formula  system  functional  remark  energy of the 0/-1 transition level relative to the valence-band edge of Si0.5Ge0.5 [eV]
interstitial H near the interface of pseudomorphic Si0.5Ge0.5 on Si(001)  1.4 Å into Si0.5Ge0.5 from interface 1, bonded to 1 Ge + 1 Si at charge +1 and to 1 Si at charge -1  HISS  one site in one model; a metastable level in HSE06; the same calculation in HSE06 missed its lab check  0.18